{"formula": "Au2CdZn", "sg": "P4/mmm", "xc": "hybrid DFT (HSE06)", "remark": "without LO-TO splitting", "maximum zone-center phonon frequency (no LO-TO splitting) [cm^-1]": 147}
{"formula": "monoclinic Ca2CdIBr5", "sg": "Cm", "xc": "HSE06+D3(BJ)", "compression modulus [GPa]": 19}
{"formula": "tetragonal IrCu4Al5", "sg": "P4/m", "xc": "DFT (PBEsol)", "stiffness matrix element C33 [GPa]": 208.4, "stiffness matrix element C44 [GPa]": 104.8, "Hill-averaged Poisson ratio": 0.322, "longitudinal wave speed c_L in a polycrystal [km s⁻¹]": 5.617, "speed of sound (shear waves, polycrystal) [km s⁻¹]": 2.879, "elastic Debye temperature θ_D [K]": 408.7}
{"formula": "TiMoAu", "sg": "P4/nmm", "case": "on the lattice of TiNbAu", "xc": "HISS+SOC", "D(E) averaged from about 0.2 eV below to about 0.2 eV above E_F [states/eV per atom]": 0.380}
{"formula": "hexagonal cadmium(II) selenide", "case": "biaxial ε_∥ = -1%, (10-10) plane", "xc": "PET-OMat-S (machine-learned potential)", "strain energy [meV/atom]": 1.256, "mean biaxial stress (tension positive) [GPa]": -0.678}
{"formula": "V3Cr2", "sg": "Fmmm", "xc": "hybrid DFT (HSE06)", "remark": "doubtful: it relaxed to a cell whose proportions differ from the given one's by over 8%", "theoretical VBM–CBM gap [eV]": 0.00}
{"formula": "RbAu3S2", "sg": "P-3m1", "xc": "mBEEF", "mean atomic volume [Å3/atom]": 30.4}
{"formula": "tetragonal NbVF6", "sg": "I4/mmm", "case": "under uniaxial strain of -0.5% in the [110] direction", "xc": "hybrid DFT (HSE06)", "net spin moment [Bohr magnetons per atom]": 0.00}